DFT results

- Ge(001)-(2×1):Cl, reaction P(SiH3)3(g) + Cl* → P(SiH3)2* + SiH3Cl(g) (exchange with a surface group; the two bonds swap partners) at a surface Sn atom next to Ge, cell cross-section 2.56 nm² parallel to the surface: r2SCAN+rVV10 P-Sn distance at the transition state (a bond that the reaction forms) 2.55 Å, Si-Cl distance at the transition state (a bond that the reaction forms) 2.31 Å, P-Si distance at the transition state (a bond that the reaction breaks) 2.48 Å, Sn-Cl distance at the transition state (a bond that the reaction breaks) 3.60 Å, lower bound on the transition state's imaginary frequency 168 cm-1